LAK on r2SCAN geometries predicts that an O atom (bonded to 4 In; 3.87 Å from the defect) at an O vacancy (charge 0; the missing O was bonded to 3 In; nearest metals In at 1.8 Å, In at 1.9 Å, In at 2.7 Å, Zn at 3.0 Å and Zn at 3.3 Å) in amorphous indium-zinc oxide (1:1 In:Zn) (remark: such values missed their lab check; a learned potential made the glass) has a C_Q(¹⁷O) of 1.20 MHz.